Simulation summary

LDA predicts that a (110)-oriented surface of CoNi3B2 (cobalt nickel boride) (Fmm2) (slab thickness = 7.3 Å) (remark: doubtful: it includes the strain energy of another functional's geometry) has a surface energy σ of 3.3 J/m^2.
r2SCAN predicts that a (001)-oriented surface of tetragonal CsReO4 (I4_1/amd) (slab thickness = 14.7 Å) has a surface energy σ of 0.1 J/m^2.